Calculated properties

## bixbyite In2O3 in Ia-3, cubic, In vacancy next to a Ti dopant on an In site (V_In–Ti_In), most stable configuration of each charge state
DD-r2SCAN results
remark: not checked against measurements
relaxation volume (charge -2, Fermi level at the valence band top): -1.4 Å³
relaxation volume (charge -2, Fermi level at the conduction band bottom): -12.8 Å³
slope of the formation energy with tensile biaxial strain in the (001) plane (charge -2, Fermi level at the valence band top, minimum over orientations): -36 meV/%
slope of the formation energy with tensile biaxial strain in the (001) plane (charge -2, Fermi level at the valence band top, maximum over orientations): 53 meV/%
slope of the formation energy with tensile strain under uniaxial stress along [110] (charge -2, Fermi level at the valence band top, minimum over orientations): -27 meV/%
slope of the formation energy with tensile strain under uniaxial stress along [110] (charge -2, Fermi level at the valence band top, maximum over orientations): 45 meV/%

## baddeleyite-type HfO2, Li interstitial next to a C dopant on an O site (Li_i–C_O), most stable configuration of each charge state
DD-r2SCAN results
remark: not checked against measurements
relaxation volume (charge 0): 8.1 Å³

## L12 Al3Sc, Y dopant on a Sc site (Y_Sc)
r2SCAN results
remark: not checked against measurements
relaxation volume: 8.2 Å³
slope of the formation energy with tensile biaxial strain in the (001) plane: -77 meV/%
slope of the formation energy with tensile strain under uniaxial stress along [100]: -32 meV/%

## monoclinic InGaZnO4 in P2/m, monoclinic, Zn vacancy (V_Zn), cation-ordered structure, lowest-energy configuration for each charge state
DD-r2SCAN results
remark: not checked against measurements
relaxation volume (charge -2, Fermi level at the valence band top): -1.4 Å³
relaxation volume (charge -2, Fermi level at the conduction band bottom): -8.7 Å³
slope of the formation energy with tensile biaxial strain in the (001) plane (charge -2, Fermi level at the valence band top): -149 meV/%
slope of the formation energy with tensile strain under uniaxial stress along [100] (charge -2, Fermi level at the valence band top): -36 meV/%

## ZB GaAs, Ti interstitial (Ti_i), most stable configuration on the diffusion path
HSE06 results
remark: the same calculation in r2SCAN missed its lab check
relaxation volume (charge +2, Fermi level at the valence band top): 15.9 Å³
relaxation volume (charge +2, Fermi level at the conduction band bottom): 53.4 Å³

## beta-Ga2O3 in C2/m, monoclinic, H interstitial next to a Li dopant on a Ga site (H_i–Li_Ga), most stable configuration of each charge state
r2SCAN results
remark: not checked against measurements
relaxation volume (charge -1, Fermi level at the valence band top): 1.7 Å³
relaxation volume (charge -1, Fermi level at the conduction band bottom): -5.5 Å³
slope of the formation energy with tensile biaxial strain in the (001) plane (charge -1, Fermi level at the valence band top): -50 meV/%
slope of the formation energy with tensile strain under uniaxial stress along [100] (charge -1, Fermi level at the valence band top): -34 meV/%

## cubic InP in F-43m, cubic, phosphorus–indium divacancy (V_P–V_In), most stable configuration of each charge state
HSE06 results
relaxation volume (charge 0): -1.3 Å³
slope of the formation energy with tensile biaxial strain in the (001) plane (charge 0): 5 meV/%
slope of the formation energy with tensile strain under uniaxial stress along [110] (charge 0, minimum over orientations): -8 meV/%
slope of the formation energy with tensile strain under uniaxial stress along [110] (charge 0, maximum over orientations): 13 meV/%

## diamond cubic Si, O interstitial next to a substitutional Al impurity (O_i–Al_Si), most stable configuration of each charge state
r2SCAN results
relaxation volume (charge -1, Fermi level at the valence band top): 16.1 Å³
relaxation volume (charge -1, Fermi level at the conduction band bottom): 18.9 Å³
slope of the formation energy with tensile biaxial strain in the (001) plane (charge -1, Fermi level at the valence band top, minimum over orientations): -124 meV/%
slope of the formation energy with tensile biaxial strain in the (001) plane (charge -1, Fermi level at the valence band top, maximum over orientations): -122 meV/%
slope of the formation energy with tensile strain under uniaxial stress along [110] (charge -1, Fermi level at the valence band top, minimum over orientations): -102 meV/%
slope of the formation energy with tensile strain under uniaxial stress along [110] (charge -1, Fermi level at the valence band top, maximum over orientations): -13 meV/%

## m-ZrO2, H interstitial next to a Mg dopant on a Zr site (H_i–Mg_Zr), most stable configuration of each charge state
DD-r2SCAN results
remark: the pair may not be bound; not checked against measurements
relaxation volume (charge -3, Fermi level at the valence band top): 8.7 Å³
relaxation volume (charge -3, Fermi level at the conduction band bottom): 7.8 Å³
slope of the formation energy with tensile biaxial strain in the (001) plane (charge -3, Fermi level at the valence band top): -146 meV/%
slope of the formation energy with tensile strain under uniaxial stress along [100] (charge -3, Fermi level at the valence band top): -190 meV/%

## hexagonal close-packed Ru, Pd–vacancy pair (V_Ru–Pd_Ru), most stable configuration on the diffusion path
RPBE results
remark: a rival form or path lies close; the same calculation in PBEsol missed its lab check
relaxation volume: -2.6 Å³

## C54 TiSi2, C dopant on a Si site (C_Si)
r2SCAN results
remark: not checked against measurements
relaxation volume: -6.4 Å³
slope of the formation energy with tensile biaxial strain in the (001) plane: 69 meV/%
slope of the formation energy with tensile strain under uniaxial stress along [100]: 20 meV/%

## cubic RuAl in Pm-3m, cubic, Pt dopant on an Al site (Pt_Al)
r2SCAN results
relaxation volume (216-site supercell): 3.5 Å³
distance from the defect atom to the nearest Ru atom: 2.61 Å
Bader charge of the Pt defect atom: -0.66 e

## Al3Zr in I4/mmm, Ni on Al's site, the 4c Al site, D023 structure
r2SCAN results
relaxation volume (200-site supercell): -4.6 Å³
distance from the defect atom to the nearest Al atom: 2.69 Å
Bader charge of the Ni defect atom: -1.21 e

## tetragonal Al3Nb in I4/mmm, tetragonal, hydrogen displaced off-center from the aluminum lattice site, Wyckoff position 2b (Al), D0_22 phase
r2SCAN results
relaxation volume (256-site supercell): -3.1 Å³
distance from the defect atom to the nearest Nb atom: 2.05 Å
displacement of the H defect atom from the center of its site: 1.10 Å
Bader charge of the H defect atom: -0.52 e

## hexagonal La2O3 in P-3m1, trigonal, Fe dopant on a La site (Fe_La), most stable configuration of each charge state
DD-r2SCAN results
remark: not checked against measurements
relaxation volume (charge +1, Fermi level at the valence band top): -2.4 Å³
relaxation volume (charge +1, Fermi level at the conduction band bottom): -1.9 Å³

## Ag in Fm-3m, Fe on Ag's site
PBEsol results
remark: this method missed its lab check
relaxation volume: -3.8 Å³
slope of the formation energy with tensile biaxial strain in the (111) plane: 32 meV/%
slope of the formation energy with tensile strain under uniaxial stress along [100]: 4 meV/%

## rhombohedral LaAlO3 in R-3c, rhombohedral, F dopant on an O site (F_O), most stable configuration of each charge state
r2SCAN results
remark: rough, as the host's stress is far from linear; not checked against measurements
relaxation volume (charge +1, Fermi level at the valence band top): 0.9 Å³
relaxation volume (charge +1, Fermi level at the conduction band bottom): 0.0 Å³
slope of the formation energy with tensile biaxial strain in the (001) plane (charge +1, Fermi level at the valence band top): -17 meV/%
slope of the formation energy with tensile strain under uniaxial stress along [100] (charge +1, Fermi level at the valence band top, minimum over orientations): -8 meV/%
slope of the formation energy with tensile strain under uniaxial stress along [100] (charge +1, Fermi level at the valence band top, maximum over orientations): -2 meV/%

## Cu in Fm-3m, F on Cu's site
r2SCAN results
remark: another form has nearly the same energy
relaxation volume (216-site supercell): 1.3 Å³
distance from the defect atom to the nearest Cu atom: 2.31 Å
displacement of the F defect atom from the center of its site: 0.39 Å
Bader charge of the F defect atom: -0.75 e

## tetragonal Ta2Si in I4/mcm, tetragonal, Si vacancy (V_Si)
r2SCAN results
relaxation volume (192-site supercell): -6.4 Å³
distance from the vacant site to the nearest Si atom: 2.49 Å

## 4H-SiC, C self-interstitial next to a B dopant on a C site (C_i–B_C), most stable configuration of each charge state
DD-r2SCAN results
remark: not checked against measurements
relaxation volume (charge -1, Fermi level at the valence band top): 15.4 Å³
relaxation volume (charge -1, Fermi level at the conduction band bottom): 14.9 Å³
slope of the formation energy with tensile biaxial strain in the (001) plane (charge -1, Fermi level at the valence band top): -405 meV/%
slope of the formation energy with tensile strain under uniaxial stress along [100] (charge -1, Fermi level at the valence band top, minimum over orientations): -198 meV/%
slope of the formation energy with tensile strain under uniaxial stress along [100] (charge -1, Fermi level at the valence band top, maximum over orientations): -88 meV/%

## cubic MgO in Fm-3m, cubic, Nb dopant on a Mg site (Nb_Mg), most stable configuration of each charge state
r2SCAN results
remark: not checked against measurements
relaxation volume (charge +1, Fermi level at the valence band top): 7.1 Å³
relaxation volume (charge +1, Fermi level at the conduction band bottom): 16.9 Å³

## cubic diamond (C), substitutional W impurity (W_C), most stable configuration of each charge state
DD-r2SCAN results
relaxation volume (charge -1, Fermi level at the valence band top): 15.5 Å³
relaxation volume (charge -1, Fermi level at the conduction band bottom): 14.6 Å³
slope of the formation energy with tensile biaxial strain in the (001) plane (charge -1, Fermi level at the valence band top, minimum over orientations): -839 meV/%
slope of the formation energy with tensile biaxial strain in the (001) plane (charge -1, Fermi level at the valence band top, maximum over orientations): -744 meV/%
slope of the formation energy with tensile strain under uniaxial stress along [110] (charge -1, Fermi level at the valence band top, minimum over orientations): -415 meV/%
slope of the formation energy with tensile strain under uniaxial stress along [110] (charge -1, Fermi level at the valence band top, maximum over orientations): -368 meV/%

## TiC in Fm-3m, H trapped at a vacancy of Ti, H next to 5 Ti, host C displaced off the lattice sites
r2SCAN results
remark: rough, from a coarse k-mesh
relaxation volume: -1.8 Å³

## HfZrO4 in Pc, Pt on Hf's site, an ordered alloy, in its lowest form at each charge
r2SCAN results
remark: not checked against measurements
relaxation volume (charge +1, Fermi level at the valence band top): 2.4 Å³
relaxation volume (charge +1, Fermi level at the conduction band bottom): 4.5 Å³